Computed values

monoclinic HfO2 (P21/c), F on O's site next to interstitial H, on the O site with 3 Hf neighbours at a mean 2.08 Å, net spin 0 μB at charge 0 and 1 μB at charge -1 / HISS + one-dimensional multiphonon theory with HSE06 coupling (remark: one charge is never the lowest (negative U); from an extrapolated curve; such values missed their lab check badly, and real capture can be far faster) / direct multiphonon capture cross-section at 300 K (electron capture at charge 0) 1.8e-16 cm²